Calculated properties

RS-DDH gives Ca1 O6 Sn1 Te1 in P312 (+1% uniaxial strain along [1-100]) a calculated smallest direct gap of 5.888 eV.

WC predicts that Cd1 Cu2 Ge1 S2 Te2 in Ama2 has a calculated energy band gap of 0.00 eV.

PET-OMat-S (machine-learned potential) gives N2 Ni3 in R-3c an average volume per atom of 9.4 Å^3/atom.

HSE06 hybrid DFT gives Hg5 Se4 Te4 Zn3 in Cm (P1 order with 58% unlike pairs) a calculated energy band gap of 0.18 eV.